Calculated properties

r2SCAN run on Ba2Cu3O5 in Cmmm finished: density of states within about 0.4 eV of the Fermi level = 0.263 states/eV per atom, highest zone-centre vibration of the computed cell = 569.2 cm⁻¹
HSE12s run on hexagonal tungsten mononitride in P-6m2 finished: density of states within about 0.4 eV of the Fermi level = 0.451 states/eV per atom
r²SCAN+rVV10 run on Y3ScAs3S in Amm2 finished: density of states within about 0.4 eV of the Fermi level = 0.236 states/eV per atom
PBEsol run on CeCo2P2 in I4/mmm (remark: doubtful) finished: density of states within about 0.4 eV of the Fermi level = 1.279 states/eV per atom, highest zone-centre vibration of the computed cell = 380.4 cm⁻¹
WC run on WPt in Pmma finished: density of states within about 0.4 eV of the Fermi level = 0.618 states/eV per atom
r²SCAN+SOC run on Mg2InRu3Ir3Sn3 in Imm2 finished: density of states within about 0.4 eV of the Fermi level = 0.230 states/eV per atom, energy of mixing from MgRuIrSn and InRuIrSn in the F-43m structure = -30.69 meV/atom
HISS run on ZrScV10 in C2/m finished: density of states within about 0.4 eV of the Fermi level = 0.939 states/eV per atom
r2SCAN run on NbW4TiC6 in P-6m2 finished: density of states within about 0.4 eV of the Fermi level = 0.389 states/eV per atom, spin polarisation near the Fermi level = 15.12 %, largest spin moment on one atom = 0.347 μB
optB88-vdW run on Ti5MoC3N3 in P3m1 finished: density of states within about 0.4 eV of the Fermi level = 0.366 states/eV per atom
PBEsol run on Lu2InSn3O6 in C2/m, -3% biaxial strain in the (010) plane, other dimensions held finished: density of states within about 0.4 eV of the Fermi level = 0.130 states/eV per atom, energy relative to the unstrained cell = 27.98 meV/atom, mean in-plane stress, positive in tension = -9.969 GPa
WC run on In3Al2GaP6 in C2/m finished: density of states within about 0.4 eV of the Fermi level = 0.455 states/eV per atom
LDA (VWN) run on RuIr3 in Pm-3m finished: density of states within about 0.4 eV of the Fermi level = 0.918 states/eV per atom
LDA run on Nb4V2CN5 in P3m1 finished: density of states within about 0.4 eV of the Fermi level = 0.372 states/eV per atom
optPBE-vdW run on ZrTi in P-6m2, 3 + 3 superlattice finished: density of states within about 0.4 eV of the Fermi level = 1.388 states/eV per atom
LDA (VWN) run on MgScB4 in Pmmm, 1 + 1 superlattice finished: density of states within about 0.4 eV of the Fermi level = 0.207 states/eV per atom
r2SCAN run on Cd3Ag in Cmmm finished: density of states within about 0.4 eV of the Fermi level = 0.303 states/eV per atom, highest zone-centre vibration of the computed cell = 153.7 cm⁻¹
LDA (VWN) run on Co2AlSi in P4/mmm finished: density of states within about 0.4 eV of the Fermi level = 0.579 states/eV per atom, spin polarisation near the Fermi level = 2.92 %, largest spin moment on one atom = 0.507 μB
r²SCAN+rVV10 run on NiCuSn2 in P-3m1 finished: density of states within about 0.4 eV of the Fermi level = 0.404 states/eV per atom
PBEsol run on Sc3Rh3Fe2CoCd3 in Imm2 finished: density of states within about 0.4 eV of the Fermi level = 1.015 states/eV per atom, spin polarisation near the Fermi level = -57.53 %, highest zone-centre vibration of the computed cell = 234.2 cm⁻¹, largest spin moment on one atom = 2.307 μB, energy of mixing from ScRhFeCd and ScRhCoCd in the F-43m structure = -7.322 meV/atom
HSEsol run on Y3ScO in Pm-3m finished: density of states within about 0.4 eV of the Fermi level = 0.954 states/eV per atom
PBEsol+SOC run on CaLaPrZn in I4/mmm finished: density of states within about 0.4 eV of the Fermi level = 2.516 states/eV per atom, largest spin moment on one atom = 2.083 μB, largest orbital moment on one atom, in size = 1.674 μB
optB88-vdW run on HfScCo in Ima2 finished: density of states within about 0.4 eV of the Fermi level = 1.109 states/eV per atom
PBEsol run on FeNiSb in P-62m (remark: not the ground state) finished: density of states within about 0.4 eV of the Fermi level = 0.911 states/eV per atom, spin polarisation near the Fermi level = -52.90 %, shear modulus (Hill average) = 30.09 GPa, Young's modulus (Hill average) = 84.27 GPa, elastic constant C11 = 192.9 GPa, elastic constant C12 = 131.9 GPa
r²SCAN+rVV10 run on SnWPt2S4Se4 in C2/m finished: density of states within about 0.4 eV of the Fermi level = 0.277 states/eV per atom, highest zone-centre vibration of the computed cell = 354.9 cm⁻¹